| Crystal | Space group | Case | Method | Remark | Total (electronic + ionic) dielectric constant |
|---|---|---|---|---|---|
| CaCdZn2S4 | Amm2 | uniaxial strain ε = +0.75% along [100] | PBEsol | - | 9.1 |
| LiLa2CuO2S2 | P-4m2 | - | r²SCAN+D4 | - | 17.9 |
| CsMgAs | C2/m | - | PBEsol | doubtful | 11.1 |
| Na2YBiO4 | P2/m | at 5 GPa | r2SCAN | doubtful: two programs disagree under PBEsol | 38.3 |
| Rb2HfBr6 | I4/m | - | r2SCAN | - | 7.6 |
| ordered Zn0.75Cd0.25AlAsO | P1 | - | PBEsol | doubtful | 15.6 |
| pyrite-type GeN2 | Pa-3 | +1% biaxial strain in the (001) plane | PBEsol | - | 16.5 |
| LaLuCu2O2S2 | P4mm | - | PBEsol+U | - | 22.0 |
| ordered Mg0.5Zn0.5Se | Pmn21 | - | PBEsol | - | 13.4 |
| ordered CaInI1.5Cl1.5 | Cm | - | PBEsol | - | 14.1 |
| Li2TlAsI6 | R-3 | uniaxial strain ε = -1% along [0001] | r2SCAN | - | 20.6 |
| Mg3Zn3S2Se4 | Cm | - | r2SCAN | - | 7.9 |
| LiTa2NbO8 | C2 | - | PBEsol | doubtful: the cell isn't fully relaxed | 29.2 |
| KYS2 | R-3m | - | PBEsol | - | 11.9 |
| ScInZn2Rh2O8 | C2/m | - | PBEsol | doubtful | 14.1 |
| ZnInAlS4 | I-4 | +1.5% (100) biaxial strain | r2SCAN | - | 8.3 |
| ZnIn2TiO6 | R3 | -4.5% uniaxial strain along [0001], other dimensions held | r2SCAN | - | 18.1 |
| CaTlO6Br | P312 | - | PBEsol | doubtful | 19.4 |
| CuAg2Al3S6 | C2 | - | r2SCAN | - | 7.7 |
| Rb4CdP2 | R-3m | - | PBEsol | doubtful | 8.6 |
| CuNbO3 | C2/m | -1.5% (100) biaxial strain | r2SCAN | doubtful | 18.9 |
| ordered MgSe0.5Te0.5 | P4/mmm | - | PBEsol | doubtful | 48.7 |
| BaBi2ZrO6 | R-3 | at a pressure of 1.5 GPa | r2SCAN | - | 56.5 |
| Al3P2As | Imm2 | - | PBEsol | - | 10.9 |